First-principles data

hexagonal RbSnIO$_{6}$ [P6$_{3}$22], T/K = 300 / r2SCAN / frequency at 50% cumulative lattice thermal conductivity for 100 nm grains 77 cm^-1 / frequency at 90% cumulative lattice thermal conductivity for 100 nm grains 234 cm^-1
α-Al$_{2}$O$_{3}$ [R-3c] / r2SCAN / fixed-lattice el-ph contribution to dE_g/dT at 300 K -0.57 meV/K / band gap ZPR at fixed lattice parameters -719 meV / fixed-lattice el-ph ΔE$_{g}$(300 K) including ZPR -787 meV
orthorhombic YCrS$_{3}$ [Pnma], T/K = 300 / r2SCAN / frequency at 50% cumulative lattice thermal conductivity 63 cm^-1 / frequency at 90% cumulative lattice thermal conductivity 210 cm^-1
Zn$_{2}$SiO$_{4}$-III, Si 2p level, reference: silicon, in space group 227 / r2SCAN / binding energy below the valence band edge 99.43 eV / core-level shift (CLS) 0.64 eV / initial-state contribution to the core-level shift -1.55 eV / core-level shift due to final-state effects 2.20 eV
rhombohedral Mg$_{2}$Ni$_{3}$Ga [R-3m] / r2SCAN / ħω_p 3.8 eV / rms Fermi velocity 0.46 ×10⁶ m/s / electron–phonon coupling-weighted log-average phonon energy ħω_log 20 meV / root-mean-square phonon energy ħω_2 weighted by electron–phonon coupling 23 meV / EPC constant λ × second moment of the phonon energy ⟨ω²⟩ 77 meV² / phonon energy at 50% of the integrated e-ph coupling strength λ 21 meV
rhombohedral AgBi$_{2}$RuO$_{6}$ [R3] / r2SCAN / average vibrational frequency of the silver atoms 91 cm^-1 / average vibrational frequency of the bismuth atoms 91 cm^-1 / average vibrational frequency of the ruthenium atoms 249 cm^-1 / average vibrational frequency of the oxygen atoms 369 cm^-1
monoclinic Sr$_{3}$Zn$_{2}$P$_{4}$ [C2/m], T/K = 600 / r2SCAN / frequency at 50% cumulative lattice thermal conductivity for 100 nm grains 61 cm^-1 / frequency at 90% cumulative lattice thermal conductivity for 100 nm grains 145 cm^-1
orthorhombic LuScO$_{3}$ [Pnma], n-type carriers / HSE06+SOC / S at carrier concentration 1e+18 cm⁻³ and T = 900 K -845 uV/K / S at carrier concentration 1e+19 cm⁻³ and T = 900 K -647 uV/K / S at carrier concentration 1e+20 cm⁻³ and T = 900 K -449 uV/K / S at carrier concentration 1e+21 cm⁻³ and T = 900 K -256 uV/K
tetragonal Hf$_{2}$FePtSb$_{2}$ [I-42d], T/K = 300 / r2SCAN / frequency at 50% cumulative lattice thermal conductivity 56 cm^-1 / frequency at 90% cumulative lattice thermal conductivity 125 cm^-1
wurtzite AlP [P6$_{3}$mc], T/K = 300 / r2SCAN / lattice thermal conductivity along the a axis within a single 100 nm grain 33 W/(m K) / intragranular κ$_{lat}$ along the b axis (grain size 100 nm) 33 W/(m K) / lattice thermal conductivity along the c axis within a single 100 nm grain 33 W/(m K)
cubic Sc$_{2}$V$_{2}$O$_{7}$ [Fd-3m] / r2SCAN+U / mean atomic volume 10.3 A^3/atom
orthorhombic MnCoSi, T/K = 300 / r2SCAN / cubic anharmonic force as a percentage of the harmonic force at classical thermal displacements 15 / percentage contribution of four-phonon processes to the scattering of heat-carrying phonons 4 / coherence contribution to lattice thermal conductivity in percent 1
orthorhombic Cs$_{2}$P$_{2}$S$_{6}$ [Immm], T/K = 300 / r2SCAN+rVV10 / lattice thermal conductivity along the a axis within a single 100 nm grain 0.94 W/(m K) / intragranular κ$_{lat}$ along the b axis (grain size 100 nm) 0.42 W/(m K) / lattice thermal conductivity along the c axis within a single 100 nm grain 0.62 W/(m K)
orthorhombic YMnAlS$_{4}$ [Imma] / r2SCAN / average on-site IFC (Y) 153 N/m / average on-site IFC (Mn) 56 N/m / average on-site IFC (Al) 163 N/m / average on-site IFC (S) 119 N/m
monoclinic YCoW$_{2}$O$_{8}$ [P2] / r2SCAN+U / net magnetic moment μ 0.00 μB/atom
Ag2CuAsSe4 [I-4], electrons / r2SCAN+SOC (remark: The undoped crystal's own electrons and holes change the coefficient by 10 μV/K or more up to 10¹⁹ per cm³ at 300 K, up to 10²⁰ at 600 K and up to 10²⁰ at 900 K, and the second set's often at heavier doping and lower temperature too. Those values hang on the gap, and on giving electrons and holes the same relaxation time. r2SCAN can close a real gap. HSE06 gives these bands a gap of 0.41 eV) / S at carrier concentration 1e+18 cm⁻³ and T = 300 K -71 uV/K / S at carrier concentration 1e+19 cm⁻³ and T = 300 K -133 uV/K / S at carrier concentration 1e+20 cm⁻³ and T = 300 K -83 uV/K / S at carrier concentration 1e+21 cm⁻³ and T = 300 K -31 uV/K